Y2MgS4 (Pnma): calculated and measured properties

Density. Calculations give 3.17 g/cm³ with r²SCAN. In the lab it is 3.62 g/cm³ (α, Yb3S4 type, low-temperature modification, direct density measurement) and 3.64 g/cm³ (α, Yb3S4 type, low-temperature modification, X-ray).